Calculated properties

intermetallic Ti6CoPt in I4/mmm, (001)-plane biaxial strain: -1% | r2SCAN | length of lattice vector a: 4.289 angstrom | c-axis length: 13.45 angstrom | density: 7.264 g/cm3 | avg. NN distance rNN: 2.687 angstrom | d_min(Co–first shell): 2.652 angstrom | maximum first-shell Co–neighbour separation r_max: 2.652 angstrom
La4GeSi3 in Pmm2, -0.75% biaxial strain in the (001) plane | PBEsol | volume: 25 A^3/atom
calcium metavanadate in C2/m, (001)-plane biaxial strain: +2.4%, cell clamped out of plane | r2SCAN | strain energy: 5.130 meV atom⁻¹ | ⟨σ∥⟩ (tension positive): 2.708 GPa
carbon tetrabromide in C2/c | HSE06+D3 | volume: 34 A^3/atom